As2S3 (space group P-1), sheet, 2 layers; PBE+D3(BJ); cleavage energy: 0.35 J/m2
WMoSi$_4$ (space group Cmmm), neutral Si-on-Mo antisite (Si$_{Mo}$), calculated in a cell of 48 atoms; DFT-LDA; mean outward shift of the defect site's first shell of neighbours: 0.033 Å; largest shift of a host atom: 0.046 Å
CaZrSi$_2$ (space group Amm2), (010) slab, 6.1 Å thick film; DFT (PBE); surface energy: 1.49 J/m2
SrAlGe, (11$\bar{2}$0) slab, thickness: approx. 11 Å, indexing: ordered cell, substitution: Zn for outermost Al; DFT (PBEsol); work function: 3.31 eV
MgSnS$_2$ (space group P4/mmm), (110) slab, 8.4 Å thick film; PET-OMAD-S (machine-learned potential); surface energy: 0.25 J/m2
C54 titanium disilicide, (001) slab, 12.7 Å thick film; DFT (PBEsol); surface energy: 2.14 J/m2
Al$_4$MgZnO$_8$ (space group F$\bar{4}$3m); r2SCANh; calculated band gap: 5.93 eV
La2AuZn (space group P4/mmm); PET-OMat-S (machine-learned potential); elastic constant C44: 21.51 GPa; Poisson's ratio (Hill average): 0.332; longitudinal speed of sound in a polycrystal: 3.035 km/s; transverse speed of sound in a polycrystal: 1.523 km/s; elastic Debye temperature: 169.9 K
silicon carbide (space group R$\bar{3}$m), Ga substituting for Si (Ga$_{Si}$), 1/14 substitution; PET-MAD-S 1.6 (machine-learned potential); substitution energy: 1.24 eV
lithium thiophosphate (space group I$\bar{4}$2m), (100) slab, 14.0 Å thick film; HSE06@PBE; ionization energy: 6.52 eV
CuAu-I-type Ga$_2$AsSb, neutral vacancy on the Sb sublattice (V$_{Sb}$), 32 atoms per supercell, pure elements as reference; DFT (PBE); formation energy: 2.32 eV
In2AlAs2Sb (space group Imm2), (010) surface, 8.6 Å film; HSE06@PBE (remark: doubtful: the k-points may have missed a band edge, or a crossing of bands); calculated band gap: 1.26 eV
MgZnF4 (space group P-421m), (100) surface, 4.7 Å film; DFT (PBEsol); electron affinity: 3.56 eV
InGaP2 (space group P3m1); r2SCAN meta-GGA; lattice constant a: 4.002 Å; lattice constant c: 6.624 Å
Co2PtPdNi8 (space group Pm); DFT (PBE); mean distance from Co to its 12 nearest neighbours: 2.526 Å
LaYNb$_2$O$_8$ (space group C2), Hf substituting for Nb (Hf$_{Nb}$) (site 2 of 2), 1/4 substitution; DFT-LDA (remark: doubtful: the moment doesn't fit the electron count, so bands are partly filled on this k-mesh); net spin moment of the cell: 0.838 μB; largest spin moment on one atom: 0.098 μB